Within HSE06 ΔSCF on r2SCAN+rVV10 geometries, a surface Zn atom (bonded to 3 O, and to F of the adsorbate; 1.7 Å below the adsorbate-free surface's top heavy atom) beside intact adsorbed SiF4 on clean amorphous InGaZnO₄ surface (coverage 0.86 per nm²) (remark: its lab check passed, but had no case like this; one small patch, and a learned potential made the glass) is found to have a core-level Zn 2p3/2 binding-energy shift (relative to the substrate's own line) of 0.89 eV.

Within PBEsol ΔSCF on r2SCAN+rVV10 geometries, a surface Zn atom (bonded to 3 O, and to Cl of the adsorbate; 1.3 Å below the adsorbate-free surface's top heavy atom; one of 2 alike) beside the adsorbed product of the step O-H* + HfCl4 → O-HfCl3* + HCl on hydroxylated wurtzite ZnO(0001), with 5.6 bridging OH per nm² (coverage 0.92 per nm²) (remark: its lab check passed, but had no case like this; the slab has an unscreened polarization field; the slab's own field lowers the top's lines by roughly 0.2 eV against the substrate's; the product may have lower forms) is found to have a core-level Zn 2p3/2 binding-energy shift (relative to the substrate's own line) of 0.25 eV.